Q: What does DFT (PBEsol) give for IrNi4Zn5 [P4/mmm]?
A: The D(E) averaged from about 0.2 eV below to about 0.2 eV above E_F is 0.413 states/eV per atom.

Task: estimate the hybrid DFT (HSE06) result for CoLa [R-3m].
Answer: D(E) averaged from about 0.2 eV below to about 0.2 eV above E_F 0.686 states/eV per atom and Fermi velocity averaged over the Fermi surface 2.338 10⁵ m/s

Task: estimate the hybrid DFT (HSE06) result for Cu3Ga [Fm-3m].
Answer: D(E) averaged from about 0.2 eV below to about 0.2 eV above E_F 0.220 states/eV per atom and Fermi velocity averaged over the Fermi surface 14.42 10⁵ m/s

Task: estimate the DFT (r2SCAN) result for Ag3Mg [P63/mmc] (lattice parameters set to PdAg3 values).
Answer: D(E) averaged from about 0.2 eV below to about 0.2 eV above E_F 0.245 states/eV per atom